{"formula": "sodium lutetium telluride NaLuTe2", "sg": "R-3m", "xc": "an optimally tuned hybrid (PBE-based)", "tuned share of exact exchange at short range [%]": 37.3, "spread of the Wannier function that it's tuned on [Å²]": 3.09}
{"formula": "AgHg2AlSe4", "sg": "I-42m", "xc": "an optimally tuned hybrid (PBE-based)", "tuned share of exact exchange at short range [%]": 30.9, "spread of the Wannier function that it's tuned on [Å²]": 3.77}
{"formula": "NaGaO2 (sodium metagallate)", "sg": "Pna21", "xc": "an optimally tuned hybrid (PBE-based)", "tuned share of exact exchange at short range [%]": 30.4, "spread of the Wannier function that it's tuned on [Å²]": 0.98}
{"formula": "Cs2AuPS4", "sg": "Pbcm", "xc": "an optimally tuned hybrid (PBE-based)", "tuned share of exact exchange at short range [%]": 34.9, "spread of the Wannier function that it's tuned on [Å²]": 2.52}
{"formula": "GaGeO3", "sg": "P-31m", "xc": "an optimally tuned hybrid (PBE-based)", "tuned share of exact exchange at short range [%]": 27.2, "spread of the Wannier function that it's tuned on [Å²]": 0.87}
{"formula": "protactinium tantalum oxide PaTaO5", "sg": "C2/c", "xc": "an optimally tuned hybrid (PBE-based)", "tuned share of exact exchange at short range [%]": 24.8, "spread of the Wannier function that it's tuned on [Å²]": 1.11}
{"formula": "Cu2InBS4", "sg": "I-4", "xc": "an optimally tuned hybrid (PBE-based)", "tuned share of exact exchange at short range [%]": 23.6, "spread of the Wannier function that it's tuned on [Å²]": 4.16}
{"formula": "wolframite-type ScTaO4", "sg": "P2/c", "xc": "an optimally tuned hybrid (PBE-based)", "tuned share of exact exchange at short range [%]": 25.3, "spread of the Wannier function that it's tuned on [Å²]": 1.07}
{"formula": "Mg8HgZn3Te12", "sg": "P1", "xc": "an optimally tuned hybrid (PBE-based)", "tuned share of exact exchange at short range [%]": 37.5, "spread of the Wannier function that it's tuned on [Å²]": 3.04}
{"formula": "MoN2 (molybdenum dinitride)", "sg": "P-6m2", "xc": "an optimally tuned hybrid (PBE-based)", "tuned share of exact exchange at short range [%]": 10.2, "spread of the Wannier function that it's tuned on [Å²]": 1.98}
{"formula": "potassium copper sulfide K3CuS2", "sg": "R-3c", "xc": "an optimally tuned hybrid (PBE-based)", "tuned share of exact exchange at short range [%]": 33.0, "spread of the Wannier function that it's tuned on [Å²]": 5.12}
{"formula": "orthorhombic CZSiS", "xc": "an optimally tuned hybrid (PBE-based)", "tuned share of exact exchange at short range [%]": 26.1, "spread of the Wannier function that it's tuned on [Å²]": 3.69}
{"formula": "K3GeTe3", "sg": "C2/c", "xc": "an optimally tuned hybrid (PBE-based)", "tuned share of exact exchange at short range [%]": 36.4, "spread of the Wannier function that it's tuned on [Å²]": 2.97}
{"formula": "Bi2(SeO3)2(SeO4)", "sg": "C2/c", "xc": "an optimally tuned hybrid (PBE-based)", "tuned share of exact exchange at short range [%]": 24.6, "spread of the Wannier function that it's tuned on [Å²]": 0.91}
{"formula": "strontium zinc nitride Sr2ZnN2", "sg": "I4/mmm", "xc": "an optimally tuned hybrid (PBE-based)", "tuned share of exact exchange at short range [%]": 14.9, "spread of the Wannier function that it's tuned on [Å²]": 2.24}
{"formula": "calcium tin oxide Ca2Sn3O8", "sg": "C2/m", "xc": "an optimally tuned hybrid (PBE-based)", "tuned share of exact exchange at short range [%]": 26.5, "spread of the Wannier function that it's tuned on [Å²]": 0.97}
{"formula": "Cd7Zn8SnSe8S8", "sg": "P1", "xc": "an optimally tuned hybrid (PBE-based)", "tuned share of exact exchange at short range [%]": 30.6, "spread of the Wannier function that it's tuned on [Å²]": 4.93}
{"formula": "Cs2Ag2ZrTe4", "sg": "C222", "xc": "an optimally tuned hybrid (PBE-based)", "tuned share of exact exchange at short range [%]": 30.1, "spread of the Wannier function that it's tuned on [Å²]": 3.54}
{"formula": "PaSbO5", "sg": "C2/c", "xc": "an optimally tuned hybrid (PBE-based)", "tuned share of exact exchange at short range [%]": 25.5, "spread of the Wannier function that it's tuned on [Å²]": 0.99}
{"formula": "BaS4O13", "sg": "C2/c", "xc": "an optimally tuned hybrid (PBE-based)", "tuned share of exact exchange at short range [%]": 38.5, "spread of the Wannier function that it's tuned on [Å²]": 1.80}
{"formula": "Ga3AsTe2Se", "sg": "Cm", "xc": "an optimally tuned hybrid (PBE-based)", "tuned share of exact exchange at short range [%]": 33.2, "spread of the Wannier function that it's tuned on [Å²]": 2.23}
{"formula": "silver magnesium aluminum selenide AgMg2AlSe4", "sg": "I-42m", "xc": "an optimally tuned hybrid (PBE-based)", "tuned share of exact exchange at short range [%]": 39.5, "spread of the Wannier function that it's tuned on [Å²]": 2.42}
{"formula": "YInO3 (yttrium indate)", "sg": "P63cm", "xc": "an optimally tuned hybrid (PBE-based)", "tuned share of exact exchange at short range [%]": 26.1, "spread of the Wannier function that it's tuned on [Å²]": 1.19}
{"formula": "CdGeN2 (cadmium germanium nitride)", "sg": "Pna21", "xc": "an optimally tuned hybrid (PBE-based)", "tuned share of exact exchange at short range [%]": 19.7, "spread of the Wannier function that it's tuned on [Å²]": 1.60}
{"formula": "HgCdS2", "sg": "P-4m2", "xc": "an optimally tuned hybrid (PBE-based)", "tuned share of exact exchange at short range [%]": 26.5, "spread of the Wannier function that it's tuned on [Å²]": 2.67}
{"formula": "barium zinc oxide Ba3ZnO4", "sg": "Pnma", "xc": "an optimally tuned hybrid (PBE-based)", "tuned share of exact exchange at short range [%]": 22.8, "spread of the Wannier function that it's tuned on [Å²]": 1.89}
{"formula": "Al2GeSe", "sg": "I-42d", "xc": "an optimally tuned hybrid (PBE-based)", "tuned share of exact exchange at short range [%]": 27.6, "spread of the Wannier function that it's tuned on [Å²]": 3.98}
{"formula": "AlSb (aluminium antimonide)", "xc": "an optimally tuned hybrid (PBE-based)", "tuned share of exact exchange at short range [%]": 26.6, "spread of the Wannier function that it's tuned on [Å²]": 3.82}
{"formula": "AgCuGa2O4", "sg": "P-6m2", "xc": "an optimally tuned hybrid (PBE-based)", "tuned share of exact exchange at short range [%]": 27.4, "spread of the Wannier function that it's tuned on [Å²]": 0.73}
{"formula": "Bi4Ge3O12 (BGO)", "sg": "I-43d", "xc": "an optimally tuned hybrid (PBE-based)", "tuned share of exact exchange at short range [%]": 24.5, "spread of the Wannier function that it's tuned on [Å²]": 1.01}
{"formula": "Bi8In3Nb4SbO28", "sg": "P2/m", "xc": "an optimally tuned hybrid (PBE-based)", "tuned share of exact exchange at short range [%]": 20.1, "spread of the Wannier function that it's tuned on [Å²]": 8.23}
{"formula": "Si19Te8", "sg": "R3c", "xc": "an optimally tuned hybrid (PBE-based)", "tuned share of exact exchange at short range [%]": 25.7, "spread of the Wannier function that it's tuned on [Å²]": 2.75}